First-principles data

Task: estimate the PBE result for Hf3SiO4 (#44).
Answer: formation energy from the elements -2.05 eV per atom

Task: estimate the SevenNet-0 (machine-learned potential) result for In5P3Bi2 (#119) (remark: doubtful: it relaxed to a cell whose proportions differ from the given one's by over 8%).
Answer: elastic stiffness constant C44 12.77 GPa, VRH Poisson's ratio 0.369, longitudinal acoustic velocity (polycrystalline average) 3.154 km s⁻¹, transverse sound velocity v_t of the polycrystalline aggregate 1.436 km s⁻¹ and θ_D^el 152.5 K

Q: What does SevenNet-l3i5+D3(BJ) (machine-learned potential) give for CaHBr (P4/nmm) (+2% biaxial strain in the (001) plane) (remark: without LO-TO splitting)?
A: The highest optical phonon frequency at Γ is 1151 cm⁻¹.

Q: What does PBE give for VCoSi (#216)?
A: The effective mass of electrons is 0.35 m_e.

Task: estimate the LDA result for Li2NbOsO6 (R3) (+2.4% biaxial strain in the (0001) plane, other dimensions held) (remark: doubtful).
Answer: strain energy per atom 9.501 meV per atom

Task: estimate the MS2 result for Cu (copper) (#225).
Answer: DOS near E_F (about ±0.2 eV) 0.295 states/eV per atom and mean Fermi speed 10.98 10⁵ m/s

Task: estimate the PBE result for CrMnV2O8 (#12).
Answer: formation energy from the elements -2.20 eV per atom

Task: estimate the SevenNet-l3i5 (machine-learned potential) result for SnGe2S3 (#139).
Answer: mean atomic volume 22.3 Å3/atom

Q: What does MACE-MPA-0 (machine-learned potential) give for Zr3MoC4 (#12) (uniaxial [001] strain of +4.5%)?
A: The mean atomic volume is 12.6 Å3/atom.

Task: estimate the PBEsol result for olivine-type LiCdPO4.
Answer: cell parameter a 10.76 Å, length of lattice vector b 6.288 Å, lattice parameter c 4.791 Å, D_calc 4.390 g/cc, mean nearest-neighbour (NN) spacing 1.726 Å and minimum first-shell distance around O 1.533 Å

Task: estimate the Stillinger-Weber (force field) result for Cd3Hg2S3Se2 (R3m) (-1% biaxial strain in the (0001) plane).
Answer: minimum optical phonon frequency ω_min at the Γ point (imaginary modes negative) 35.30 cm⁻¹

Q: What does r2SCAN+D3(BJ) give for GeO2 (germanium dioxide) (#87)?
A: The calculated E_gap is 3.31 eV.
In experiments on GeO2 (rutile, P42/mnm), the band gap is 4.6 eV.

Q: What does PBEsol give for InAuS3 (C2/c)?
A: The hole effective mass m_h* harmonically averaged over directions is 1.944 m_e.

Q: What does PBE give for LaCrO3 (lanthanum chromite) (#221) (remark: not the ground state; doubtful)?
A: The maximum site-projected spin moment is 2.644 μ_B.
Experiment gives LaCrO3 (perovskite, Pnma) an ordered moment of 2.8 μB (for Cr).

Q: What does GW (G₀W₀@PBE) give for 3R-copper aluminum oxide?
A: The calculated minimum direct band gap is 3.510 eV.

Task: estimate the r2SCAN result for YPdInO4 (#107) (remark: doubtful: it includes the strain energy of another functional's geometry).
Answer: formation energy from the elements -2.01 eV per atom

Q: What does r2SCAN give for TaSnTe4 (P2/m) (remark: doubtful: it includes the strain energy of another functional's geometry)?
A: The formation energy from the elements is -0.27 eV per atom.

Task: estimate the rVV10 result for SnGeTe2 (Pmn21) (+1.6% biaxial strain in the (010) plane, other dimensions held).
Answer: mean nearest-neighbour (NN) spacing 2.912 Å, minimum first-shell distance around Te 2.810 Å and longest Te–X distance (X = first-shell neighbor) 3.053 Å

Task: estimate the SCAN result for SnGe4SeTe4 (#8) (-1% biaxial strain parallel to (100)).
Answer: calculated E_gap 0.42 eV

Task: estimate the r2SCAN result for PdNiGe2 (#31).
Answer: cell parameter a 3.523 Å, length of lattice vector b 5.553 Å, lattice parameter c 6.056 Å, D_calc 8.700 g/cc, mean nearest-neighbour (NN) spacing 2.413 Å and minimum first-shell distance around Pd 2.402 Å

Q: What does HSE06@PBE give for In2PBr (#31)?
A: The calculated E_gap is 0.61 eV.

Q: What does SevenNet-0 (machine-learned potential) give for BaCaNb2O6 (#123)?
A: The minimum optical phonon frequency ω_min at the Γ point (imaginary modes negative) is -100.5 cm⁻¹.

Task: estimate the HSE06@PBE result for matlockite-type SrFBr (#129).
Answer: calculated minimum direct band gap 6.398 eV

Task: estimate the r2SCAN+D3(BJ) result for MgSn5O6 (#6) (under 2.5 GPa).
Answer: effective mass of electrons 0.47 m_e